{"compound": "fluorinated bixbyite In2O3(111), with 3.4 F per nm²", "system": "reaction In* + F* + HBr(g) → InBr* + HF(g) at a top In atom (originally bonded to 3 O and 3 F), 1.78 nm² cell", "method": "r²SCAN+rVV10", "remark": "not checked against measurements", "ΔE of ligand uptake [eV]": -0.57}
{"compound": "AlBrCl adsorbed on the Al-terminated Al3Ta(110) surface", "method": "optB88-vdW//rev-vdW-DF2", "remark": "the same calculation in rev-vdW-DF2 missed its lab check", "ΔE_form (ref. Al(s), HBr(g), HCl(g), H2(g)) [eV]": -3.46}
{"compound": "the aqueous cleavage of the Si-O bond of Si(OH)3-OSi(OH)3 (a cluster model of SiO2) by HF2⁻", "system": "3 further explicit waters, etchant at 1 mol/L, associative path", "method": "ωB97M-V/SMD//B3LYP-D4", "remark": "this method missed its lab check; the change with temperature is unreliable", "maximum Gibbs energy rise from the reactants or any minimum to a later transition state at 80 °C [kJ mol⁻¹]": 51.5, "lg(k/s⁻¹) per bond from Eyring theory at 80 °C and c(etchant) = 1 mol/L": 5.2}
{"compound": "pair of neutral Rb and Os atoms in vacuum", "system": "lowest state found, E(AB) − E(A) − E(B)", "method": "scalar-relativistic Hartree-Fock", "remark": "not checked against measurements", "interatomic potential at 0.35 Å [eV]": 9552.3, "interatomic potential at 0.4 Å [eV]": 6570.5, "interatomic potential at 0.45 Å [eV]": 4632.8, "interatomic potential at 0.5 Å [eV]": 3292.8, "interatomic potential at 0.6 Å [eV]": 1734.2, "interatomic potential at 0.7 Å [eV]": 992.8}
{"compound": "wurtzite GaN", "space_group": "P63mc", "system": "As on N's site next to B on Ga's site, charge 0, atom: Ga with 3 N at 1.93 to 1.94 Å and 1 As at 2.28 Å, 2.3 Å from the defect", "method": "HSE06 ΔSCF on r²SCAN geometries", "remark": "such values missed their lab check, which had only other elements", "Ga 2p BE shift vs. pristine crystal [eV]": -0.21}
{"compound": "unsupported (001) nanosheet comprising 6 cationic layers of orthorhombic Pca21-ZrO2", "system": "[001] polar axis, 1 N per 27 Å² cell replacing O on the positive side, each paired with one H⁺ added to the negative side", "method": "r²SCAN+rVV10", "remark": "not checked against measurements", "effective CN in cation plane 1, counted from the surface toward which the polarization points": 5.1, "effective CN in cation plane 2, counted from the surface toward which the polarization points": 6.7, "effective CN in cation plane 3, counted from the surface toward which the polarization points": 6.7, "effective CN in cation plane 4, counted from the surface toward which the polarization points": 6.8, "effective CN in cation plane 5, counted from the surface toward which the polarization points": 6.6, "effective CN in cation plane 6, counted from the surface toward which the polarization points": 5.7}
{"compound": "reaction of [PtCl(OH)5]²⁻ with Cl⁻ and H⁺ in water to give [PtCl2(OH)4]²⁻ and H2O", "method": "PBE0-D3(BJ)/SMD//B3LYP-D4 with no outer waters and a literature proton hydration energy", "remark": "not checked against measurements, and ωB97M-V/SMD's mean absolute error on binding constants is 8.1 log units", "log Keq at 25 °C": 16.8}
{"compound": "CaTiO3 (perovskite, 8 f.u. cell, 1 Zr in place of Ti)", "system": "stress-free, space group P1, pseudocubic axes a ≤ b ≤ c", "method": "DFT-PBEsol", "remark": "not checked against measurements; includes local shifts around the defects", "average polar shift of Ti in the a direction [Å]": 0.001, "average b-axis polar displacement of titanium atoms [Å]": 0.048, "mean Ti polar displacement along the c axis [Å]": 0.052}
{"compound": "ZrO2:Ba (Pca2₁, 3.12% cation-site substitution, 1.56% of O sites vacant for charge balance)", "system": "(111) film, -3% biaxial strain, Zr31BaO63 SQS cell, single domain, axis 1 = long axis, axis 3 ∥ P (fluorite reference)", "method": "DFT-r2SCAN", "remark": "not checked against measurements", "d33,f along the film normal [pm/V]": -6.19}
{"compound": "BH2Cl* dissociation to BH2* + Cl* at the (211) surface of rhodium", "method": "rev-vdW-DF2", "B-Cl bond length in the transition state (breaking bond) [Å]": 2.43, "imaginary frequency of the transition state (magnitude, rigid slab) [cm^-1]": 139, "Bader charge on the adsorbate in the transition state (net) [e]": -0.26, "zero-point vibrational energy correction to the forward reaction barrier [eV]": -0.02}
{"compound": "elementary step *AlH(N(CH3)2) → *AlH + *N(CH3)2 on the (110) surface of molybdenum", "method": "harmonic transition-state theory on optB88-vdW//rev-vdW-DF2", "remark": "the same calculation in rev-vdW-DF2 missed its lab check on barriers; a bond is so stretched that an adsorbate may be little more than its pieces; the barrier may be far too high, as the path may not begin at the reactant's lowest pose", "log10 of the rate constant of the forward reaction in s⁻¹ at 200 °C": 7.2, "log10 of the rate constant of the forward reaction in s⁻¹ at 300 °C": 8.2, "log10 of the rate constant of the forward reaction in s⁻¹ at 400 °C": 9.0}
{"compound": "diamond-cubic Ge", "space_group": "Fd-3m", "system": "P on Ge's site next to Si on Ge's site, at the measured lattice, charge +1, atom: Si with 1 P at 2.35 Å and 3 Ge at 2.42 Å, part of the defect", "method": "DFT-r2SCAN", "ground-state Bader charge of Si [e]": 0.59}
{"compound": "O-deficient, Mn-doped monoclinic Hf0.5Zr0.5O2 (P21/c), 9.38% of cation sites holding Mn and 4.69% of O sites empty for charge neutrality", "system": "fully relaxed, single Zr15Hf14Mn3O61 SQS", "method": "DFT-r2SCAN", "remark": "not checked against measurements", "relative energy with respect to the ferroelectric Pca2_1 phase [meV per formula unit]": -45.9}
{"compound": "(2×2)-O_hcp/Ru(0001) at θ_O = 0.25", "system": "W atom (in Cl3OW; bonded to O and 3 Cl, and to O and Ru of the surface) of reacted WOCl4 (split into Cl3OW (on O and Ru) and Cl (on Ru)), adsorbed at an areal density of 0.99/nm²", "method": "RPBE ΔSCF on r²SCAN+rVV10 geometries", "remark": "its lab check passed, but had no case like this; its calibration, in a metal, may not carry over; other products may be lower; less sure for a transition metal in a compound", "W 4f7/2 core-electron binding energy (CEBE) from EF on a scale anchored to one measured line [eV]": 32.70}
{"compound": "diamond cubic silicon", "space_group": "Fd-3m", "system": "(Ge_Si + In_Si) complex, charge -1, atom: Ge with 3 Si at 2.37 Å and 1 In at 2.55 Å, part of the defect", "method": "PBEsol ΔSCF on r²SCAN geometries", "remark": "such values missed their lab check; one k-point can split like atoms by about 0.3 eV", "ΔEB(Ge 2p) relative to Ge_Si (q = 0) [eV]": -0.68}
{"compound": "SiCl3I adsorbed on Si-terminated C54 TiSi2(111) with 8.8 × 10¹⁴ atoms/cm² of predeposited Si", "system": "surface cell area 1.36 nm²", "method": "r²SCAN+rVV10//rev-vdW-DF2", "remark": "the same calculation in rev-vdW-DF2 missed its lab check on clean surfaces", "adsorption energy (negative values indicate binding) [eV]": -0.48, "adsorption energy penalty vs. the clean surface (positive = weaker binding) [eV]": -0.01}